With r2SCAN, we obtain for Ca2Ir2ZnGe3 (space group Cm, No. 8) a shear modulus of 38.4 GPa, a Young's modulus of 97.1 GPa, a Poisson ratio of 0.27, a density of 8.21 g/cm³, a hydrostatic bulk modulus of 61.5 GPa and a universal anisotropy index of 1.3.
Calculations on Cr8O21 (space group P-1, No. 2) with r2SCAN+U yield a shear modulus of 17.0 GPa, a Young's modulus of 42.7 GPa, a Poisson ratio of 0.26, a density of 3.08 g/cm³, a hydrostatic bulk modulus of 24.5 GPa and a universal anisotropy index of 2.8.
Calculations on Cr3BO6 (space group Pnma, No. 62) with r2SCAN+U yield a shear modulus of 123 GPa, a Young's modulus of 311 GPa, a Poisson ratio of 0.26, a density of 4.74 g/cm³, a hydrostatic bulk modulus of 219 GPa and a universal anisotropy index of 0.11.
With r2SCAN, we obtain for Rh3PtB2 (space group Pm, No. 6) a shear modulus of 62.8 GPa, a Young's modulus of 174 GPa, a Poisson ratio of 0.38, a density of 12 g/cm³, a hydrostatic bulk modulus of 248 GPa and a universal anisotropy index of 1.6.
With r2SCAN, we obtain for TlVO(SO4)2 (space group P212121, No. 19) a shear modulus of 17.5 GPa, a Young's modulus of 44.3 GPa, a Poisson ratio of 0.27, a density of 4.15 g/cm³, a hydrostatic bulk modulus of 27.0 GPa and a universal anisotropy index of 1.9.
Calculations on CaCu2Al (space group P63/mmc) with r2SCAN yield a shear modulus of 34.6 GPa, a Young's modulus of 87.4 GPa, a Poisson ratio of 0.26, a density of 4.20 g/cm³, a hydrostatic bulk modulus of 56.9 GPa and a universal anisotropy index of 2.2.
With r2SCAN+U, we obtain for TaNbV2O6 (space group R3) a shear modulus of 70.1 GPa, a Young's modulus of 186 GPa, a Poisson ratio of 0.33, a density of 6.93 g/cm³, a hydrostatic bulk modulus of 179 GPa and a universal anisotropy index of 1.1.
When SrHI (P4/nmm) is measured, the density is 4.43 g/cm³ (PbClF type, 298 K). With r2SCAN+rVV10, we obtain for strontium hydride iodide (space group P4/nmm, No. 129) a shear modulus of 15.4 GPa, a Young's modulus of 37.6 GPa, a Poisson ratio of 0.22, a density of 4.61 g/cm³, a hydrostatic bulk modulus of 16.5 GPa and a universal anisotropy index of 4.3.
Calculations on ZnCo2SbO6 (space group P1, No. 1) with r2SCAN+U yield a shear modulus of 56.1 GPa, a Young's modulus of 152 GPa, a Poisson ratio of 0.35, a density of 6.26 g/cm³, a hydrostatic bulk modulus of 166 GPa and a universal anisotropy index of 1.2.
Calculations on C22H16CoN14S2 (space group P-1) with r2SCAN+rVV10 yield a shear modulus of 7.9 GPa, a Young's modulus of 20.9 GPa, a Poisson ratio of 0.32, a density of 1.75 g/cm³, a hydrostatic bulk modulus of 14.7 GPa and a universal anisotropy index of 3.5.
With r2SCAN, we obtain for MoIr3Al2 (space group P4/mmm) a shear modulus of 166 GPa, a Young's modulus of 416 GPa, a Poisson ratio of 0.25, a density of 14.5 g/cm³, a hydrostatic bulk modulus of 279 GPa and a universal anisotropy index of 0.17.
In the lab, AlTaO4 (alumotantite, Pbcn) shows a density of 7.47 g/cm³. Calculations on aluminium tantalate (space group Pnc2, No. 30) with r2SCAN yield a shear modulus of 100 GPa, a Young's modulus of 261 GPa, a Poisson ratio of 0.31, a density of 7.45 g/cm³, a hydrostatic bulk modulus of 221 GPa and a universal anisotropy index of 0.30.